Computed values

| compound | symmetry | theory | bulk modulus B [GPa] |
|---|---|---|---|
| ZnNi3O7 | R-3 | r2SCAN+U | 123 |